Simulation summary

Within r2SCAN+rVV10, the etch step (*O)2SiF2 + HF(g) + NH3(g) → (*O)SiF3 + *OH + NH3(g) (HF breaking the Si-O back bond, with NH3 as the proton's relay; once the site has reacted with 1 HF) on α-quartz SiO₂(10-10) surface with 7.6 vicinal Si-OH groups per nm² (cell area 1.31 nm²) (remark: a proton is already shared or passed in the adsorbed state) is found to have a ΔE_ZPE, adsorbed reactant to TS of -0.07 eV and a zero-point energy correction to the co-adsorption energy of the two reactant molecules of 0.24 eV.